We ran transition-state theory on optB88-vdW//r2SCAN+rVV10 on the reaction O-H* + Ru(chd)(CO)3 → O-Ru(CO)3(chd·H)* (Ru(chd)(CO)3 = tricarbonyl(1,3-cyclohexadiene)ruthenium) at a full inhibitor layer of bis(dimethylamino)dimethylsilane (bound by SiMe2(NMe2)2 + H* → SiC4H12N* + C2H7N; 2.1 per nm²) on amorphous SiO2 surface bearing 4.1 OH groups per nm² (10 Pa gas pressure, 1.45 nm² cell) (remark: not checked against measurements; from a constrained structure, not a true saddle; one patch of a glass that a learned potential made; the slab has a lower form; with estimated vibrations) and found that its log10(k/s⁻¹) from the adsorbed state at 250 °C is -30.2.